DFT results

NiRuP6 (C2/m), (010) face, spin polarization neglected by DFT-r2SCAN => workfunction 5.0 eV
LaLuO2 (R-3m) by DFT-r2SCAN => ΔH_f -3.1 eV/atom
V2O5·3H2O (P1), (001) surface by r2SCAN+rVV10 => ionization energy (IE) calculated with a semilocal XC functional 8.91 eV, electron affinity χ from a semilocal functional 7.19 eV
Cs2AuH2 (I4/mmm), (112) face by r2SCAN+rVV10 => E_surf 0.2 J m-2
HoGa2 (Imma), (103) surface by DFT-r2SCAN => r²SCAN adsorption energy E_ads of molecularly adsorbed H2 -0.24 eV
CuAlSi2N4 (I-4) by r2SCAN+rVV10 => elastic shear modulus 134 GPa, Young's modulus 339 GPa
Mg3NiTi4O12 (R-3) by DFT-r2SCAN => elastic shear modulus 94 GPa, Young's modulus 242 GPa
ScH2I (P-3m1) by an optimally tuned hybrid (PBE-based) => tuned percentage of short-range HF exchange 25.0 %, Wannier function spread (tuning orbital) 1.82 Å²
CoNiBeAl (F-43m), interstitial H atom by DFT-r2SCAN => binding energy for single-H insertion -0.76 eV, effective volume of one added hydrogen atom 4.0 Å3, M_tot(host cell + one H atom) − M_tot(host cell) 0.12 μ_B
Mg3ZnSe4 (Pmn21) by r2SCAN+rVV10 => magnetization M 0.0 Bohr magnetons per atom
LaYO3 (lanthanum yttrium oxide) (R-3) by DFT-HSE06 => magnetization M 0.0 Bohr magnetons per atom
LiSiB6 (Cmce) by DFT-r2SCAN => crystallographic density D_x 2.36 g/cm^3, E_coh per atom 5.63 eV/atom
Sr-åkermanite (strontium magnesium disilicate) by r2SCAN+rVV10 => ΔH_f -3.3 eV/atom [expt.: formation enthalpy -921.74 kcal/mol, or -3.3309 eV/atom (298 K)]
Zr12Co15Al32 (P4/mmm) by DFT-r2SCAN => pressure coefficient of the highest zone-center phonon frequency 4.72 cm⁻¹ per GPa, Gruneisen parameter of the highest-frequency Gamma-point phonon 1.62, Raman pressure coefficient ∂ω/∂p (highest-frequency Raman line) 4.72 cm⁻¹ per GPa, bulk modulus K under hydrostatic loading 137 GPa, highest Γ-point phonon frequency without LO–TO splitting 399 cm⁻¹
Bi4Ti9O18 (P-1), neutral vacant O site, in the oxygen-rich limit by DFT-PBEsol => formation energy 5.4 eV
Ti2Nb4N3I2Cl4 (C2/m) by r2SCAN+D4 => crystallographic density D_x 5.40 g/cm^3, electronic density of states at the Fermi level N(E_F) 0.284 per eV per atom
Co3Mn4O14 (Cc) by r2SCAN+U (remark: the magnetic order is undecided) => maximum local magnetic moment 2.67 μ_B, μ_0M_s 0.64 T, energy advantage of parallel spin alignment over the best alternative arrangement 0.0 meV per magnetic atom
ScAl3O6 (Pna21) by DFT-HSE06 => ΔH_f -3.3 eV/atom
double perovskite Sr2CoUO6 by r2SCAN+U => cell volume per atom 14 A^3/atom
In17RuMo2SbO36 (P1) by DFT-r2SCAN => elastic shear modulus 60 GPa, Young's modulus 160 GPa
Ti4MnCu3Cd2 (P4mm) by DFT-r2SCAN => cell volume per atom 15 A^3/atom
ordered Hg0.25Cd0.75Te (I-42m), (102) face by r2SCAN+rVV10 => valence band maximum below the vacuum level 5.4 eV
MgTi2B6 (P6/mmm), (0001) face by BEEF-vdW, on RPBE's structures => BEEF-vdW adsorption energy of OH -2.41 eV, energy of adsorption E_ad of chlorine at the BEEF-vdW level -2.97 eV, BEEF-vdW adsorption energy of Cl relative to that of OH -0.56 eV
La3Lu3MoSb2 (P-62m) by DFT-r2SCAN => crystallographic density D_x 8.00 g/cm^3, decomposition energy ΔE_d (compound minus competing phases) 30 meV/atom, E_coh per atom 4.62 eV/atom, electronic density of states at the Fermi level N(E_F) 0.71 per eV per atom